DFT results

DD-RSH-CAM predicts that vanadium (V, which isn't a vacancy) on Zr's site in ZrO2 (Pca21) has a shortest V–O separation, defect charge +1 of 1.64 Å, a displacement of V from the lattice site in charge state +1 of 0.21 Å, a shortest V–O separation, defect charge 0 of 1.71 Å, a displacement of V from the lattice site in charge state 0 of 0.27 Å, a shortest V–O separation, defect charge -1 of 2.02 Å and a displacement of V from the lattice site in charge state -1 of 0.12 Å.